Cr$_3$Ta$_7$O$_{19}$ (space group No. 6) by r²SCAN -> gain of a non-collinear order over the lowest collinear one 0.0 meV per magnetic atom, gain of a non-collinear order with the crystal held 0.0 meV per magnetic atom, gain of a non-coplanar order over the lowest flat or collinear one 0.0 meV per magnetic atom, gain of the lowest order found, collinear or not, over the try's own 0.0 meV per magnetic atom, net moment per magnetic atom with spins free to turn 0.00 μB, magnetisation with spins free to turn 0.00 T
MnFe2B2 (space group Cmmm) by r²SCAN -> gain of a non-collinear order over the lowest collinear one 0.0 meV per magnetic atom, gain of a non-collinear order with the crystal held 0.0 meV per magnetic atom, gain of a non-coplanar order over the lowest flat or collinear one 0.0 meV per magnetic atom, gain of the lowest order found, collinear or not, over the try's own 0.0 meV per magnetic atom, net moment per magnetic atom with spins free to turn 2.31 μB, magnetisation with spins free to turn 1.77 T
Sr$_8$Ti$_5$Re$_3$O$_{24}$ (space group No. 221) by r2SCAN+U -> gain of a non-collinear order over the lowest collinear one 22.1 meV per magnetic atom, gain of a non-collinear order with the crystal held 23.4 meV per magnetic atom, gain of a non-coplanar order over the lowest flat or collinear one 0.0 meV per magnetic atom, gain of the lowest order found, collinear or not, over the try's own 41.0 meV per magnetic atom, angle between the nearest spins that lie on no one line 120 °, net moment per magnetic atom with spins free to turn 0.00 μB
Fe$_9$(OH)$_{27}$·5H$_2$O (space group No. 1) by r2SCAN+U+rVV10 -> gain of a non-collinear order over the lowest collinear one 8.7 meV per magnetic atom, gain of a non-collinear order with the crystal held 8.1 meV per magnetic atom, gain of a non-coplanar order over the lowest flat or collinear one 0.0 meV per magnetic atom, gain of the lowest order found, collinear or not, over the try's own 8.7 meV per magnetic atom, angle between the nearest spins that lie on no one line 121 °, net moment per magnetic atom with spins free to turn 0.00 μB
MnIr$_2$B (space group No. 160) by r²SCAN -> gain of a non-collinear order over the lowest collinear one 0.0 meV per magnetic atom, gain of a non-collinear order with the crystal held 0.0 meV per magnetic atom, gain of a non-coplanar order over the lowest flat or collinear one 0.0 meV per magnetic atom, gain of the lowest order found, collinear or not, over the try's own 0.0 meV per magnetic atom, net moment per magnetic atom with spins free to turn 0.00 μB, magnetisation with spins free to turn 0.00 T
CoFeSc$_2$GaO$_7$ (space group No. 186) by r2SCAN+U -> gain of a non-collinear order over the lowest collinear one 5.7 meV per magnetic atom, gain of a non-collinear order with the crystal held 11.7 meV per magnetic atom, gain of a non-coplanar order over the lowest flat or collinear one 0.0 meV per magnetic atom, gain of the lowest order found, collinear or not, over the try's own 10.5 meV per magnetic atom, angle between the nearest spins that lie on no one line 120 °, net moment per magnetic atom with spins free to turn 0.00 μB
Cu$_3$WO$_6$ (space group No. 205) by r2SCAN+U -> gain of a non-collinear order over the lowest collinear one 0.0 meV per magnetic atom, gain of a non-collinear order with the crystal held 0.0 meV per magnetic atom, gain of a non-coplanar order over the lowest flat or collinear one 0.0 meV per magnetic atom, gain of the lowest order found, collinear or not, over the try's own 0.0 meV per magnetic atom, net moment per magnetic atom with spins free to turn 0.00 μB, magnetisation with spins free to turn 0.00 T
CuFeO2 (space group I213) by r2SCAN+U -> gain of a non-collinear order over the lowest collinear one 19.2 meV per magnetic atom, gain of a non-collinear order with the crystal held 21.5 meV per magnetic atom, gain of a non-coplanar order over the lowest flat or collinear one 0.0 meV per magnetic atom, gain of the lowest order found, collinear or not, over the try's own 19.2 meV per magnetic atom, angle between the nearest spins that lie on no one line 120 °, net moment per magnetic atom with spins free to turn 0.00 μB
Ag$_7$Zn$_7$Fe$_3$GaO$_3$F$_{27}$ (space group No. 143) by r²SCAN -> gain of a non-collinear order over the lowest collinear one 17.7 meV per magnetic atom, gain of a non-collinear order with the crystal held 24.3 meV per magnetic atom, gain of a non-coplanar order over the lowest flat or collinear one 0.0 meV per magnetic atom, gain of the lowest order found, collinear or not, over the try's own 17.7 meV per magnetic atom, angle between the nearest spins that lie on no one line 120 °, net moment per magnetic atom with spins free to turn 0.00 μB
Fe$_2$GeO$_5$ (space group No. 58) by r²SCAN -> gain of a non-collinear order over the lowest collinear one 2.5 meV per magnetic atom, gain of a non-collinear order with the crystal held 3.5 meV per magnetic atom, gain of a non-coplanar order over the lowest flat or collinear one 0.0 meV per magnetic atom, gain of the lowest order found, collinear or not, over the try's own 2.5 meV per magnetic atom, angle between the nearest spins that lie on no one line 34 °, net moment per magnetic atom with spins free to turn 0.00 μB
NaBaFe$_3$O$_6$ (space group No. 206) by r2SCAN+U -> gain of a non-collinear order over the lowest collinear one 24.1 meV per magnetic atom, gain of a non-collinear order with the crystal held 28.0 meV per magnetic atom, gain of a non-coplanar order over the lowest flat or collinear one 0.0 meV per magnetic atom, gain of the lowest order found, collinear or not, over the try's own 24.1 meV per magnetic atom, angle between the nearest spins that lie on no one line 120 °, net moment per magnetic atom with spins free to turn 0.00 μB
MoMn$_3$Al$_2$Ge$_2$ (space group No. 115) by r²SCAN -> gain of a non-collinear order over the lowest collinear one 44.4 meV per magnetic atom, gain of a non-collinear order with the crystal held 44.7 meV per magnetic atom, gain of a non-coplanar order over the lowest flat or collinear one 0.0 meV per magnetic atom, gain of the lowest order found, collinear or not, over the try's own 44.4 meV per magnetic atom, angle between the nearest spins that lie on no one line 81 °, net moment per magnetic atom with spins free to turn 1.55 μB
CuFe2GeC2O4F12 (space group C2/c) by r2SCAN+U+rVV10 -> gain of a non-collinear order over the lowest collinear one 4.5 meV per magnetic atom, gain of a non-collinear order with the crystal held 4.1 meV per magnetic atom, gain of a non-coplanar order over the lowest flat or collinear one 0.0 meV per magnetic atom, gain of the lowest order found, collinear or not, over the try's own 4.5 meV per magnetic atom, lead of the lowest order, collinear or not, over parallel spins 68 meV per magnetic atom
MnCd (space group No. 221) by r²SCAN -> gain of a non-collinear order over the lowest collinear one 37.2 meV per magnetic atom, gain of a non-collinear order with the crystal held 22.2 meV per magnetic atom, gain of a non-coplanar order over the lowest flat or collinear one 0.0 meV per magnetic atom, gain of the lowest order found, collinear or not, over the try's own 37.2 meV per magnetic atom, angle between the nearest spins that lie on no one line 99 °, net moment per magnetic atom with spins free to turn 2.62 μB
Mn$_2$AlGe (space group No. 139) by LDA -> gain of a non-collinear order over the lowest collinear one 30.0 meV per magnetic atom, gain of a non-collinear order with the crystal held 30.6 meV per magnetic atom, gain of a non-coplanar order over the lowest flat or collinear one 0.0 meV per magnetic atom, gain of the lowest order found, collinear or not, over the try's own 38.7 meV per magnetic atom, angle between the nearest spins that lie on no one line 72 °, net moment per magnetic atom with spins free to turn 0.00 μB
ZnMn$_3$O$_4$ (space group No. 121) by r²SCAN -> gain of a non-collinear order over the lowest collinear one 18.0 meV per magnetic atom, gain of a non-collinear order with the crystal held 23.9 meV per magnetic atom, gain of a non-coplanar order over the lowest flat or collinear one 0.0 meV per magnetic atom, gain of the lowest order found, collinear or not, over the try's own 18.0 meV per magnetic atom, angle between the nearest spins that lie on no one line 120 °, net moment per magnetic atom with spins free to turn 0.00 μB
KBa2SrCrTiRu2O12 (space group Cmme) by r2SCAN+U -> gain of a non-collinear order over the lowest collinear one 5.0 meV per magnetic atom, gain of a non-collinear order with the crystal held 4.8 meV per magnetic atom, gain of a non-coplanar order over the lowest flat or collinear one 0.0 meV per magnetic atom, gain of the lowest order found, collinear or not, over the try's own 5.0 meV per magnetic atom, angle between the nearest spins that lie on no one line 161 °, net moment per magnetic atom with spins free to turn 0.63 μB
YOsO4 (space group P21) by r²SCAN -> gain of a non-collinear order over the lowest collinear one 0.0 meV per magnetic atom, gain of a non-collinear order with the crystal held 0.0 meV per magnetic atom, gain of a non-coplanar order over the lowest flat or collinear one 0.0 meV per magnetic atom, gain of the lowest order found, collinear or not, over the try's own 0.0 meV per magnetic atom, net moment per magnetic atom with spins free to turn 0.00 μB, magnetisation with spins free to turn 0.00 T
YCo (space group No. 141) by r²SCAN -> gain of a non-collinear order over the lowest collinear one 0.0 meV per magnetic atom, gain of a non-collinear order with the crystal held 0.0 meV per magnetic atom, gain of a non-coplanar order over the lowest flat or collinear one 0.0 meV per magnetic atom, gain of the lowest order found, collinear or not, over the try's own 0.0 meV per magnetic atom, net moment per magnetic atom with spins free to turn 0.00 μB, magnetisation with spins free to turn 0.00 T
SrCa$_3$Ni$_2$Ir$_2$O$_{12}$ (space group No. 34) by r²SCAN -> gain of a non-collinear order over the lowest collinear one 0.0 meV per magnetic atom, gain of a non-collinear order with the crystal held 0.0 meV per magnetic atom, gain of a non-coplanar order over the lowest flat or collinear one 0.0 meV per magnetic atom, gain of the lowest order found, collinear or not, over the try's own 0.0 meV per magnetic atom, net moment per magnetic atom with spins free to turn 0.00 μB, magnetisation with spins free to turn 0.00 T